compound	system	method	remark	result
cubic GaAs	interstitial Ti atom (Ti_i), charge +1, 3 unpaired electrons	r2SCAN + T-matrix	not checked against measurements; the defect's scattering is probably a little low; a charged defect's resonance can depend on the cell's size; leaves out scattering by the defect's spin or reorientation	lowest resonance frequency of phonon scattering from scattering phase shifts, sharp and broad resonances alike 3.6 THz
a shorted capacitor of polar (Pca21) Hf0.5Zr0.5O2 (111) between Ru(0001) electrodes	6 cation planes thick, ordered alloy, hcp Ru strained to fit the film, abrupt single-domain model, polarization counted from cubic fluorite, with Mg in place of all the outermost cations and 1 O removed for each outermost cation at its top interface, polarized toward the top interface, planes counted from the interface that the polarization points away from	r2SCAN+rVV10	not checked against measurements	g(EF) for cation layer 1 0.087 per eV per cation; g(EF) for cation layer 2 0.0051 per eV per cation; g(EF) for cation layer 3 0.00026 per eV per cation; g(EF) for cation layer 4 0.00034 per eV per cation; g(EF) for cation layer 5 0.011 per eV per cation; g(EF) for cation layer 6 0.019 per eV per cation
atomic Cl on the Mo/Si-terminated tetragonal MoSi2(110) surface	1.9 Cl atoms/nm², most stable site	RPBE on rescaled rev-vdW-DF2 geometries	the same calculation in rev-vdW-DF2 missed its lab check on pure metals	Cl adsorption energy relative to gas-phase HCl − ½ H2, negative when exothermic -1.01 eV
intermediate of the gas-phase ligand exchange NiCp(NO) + AlCl3 → NiCl(NO) + AlCpCl2	singlet, with both the old and the new bonds	ωB97X-D3(BJ)	spin-contaminated	Al–C distance (bond formed in the reaction) 2.02 Å; MBO(Al–C) for the bond formed during the reaction 1.04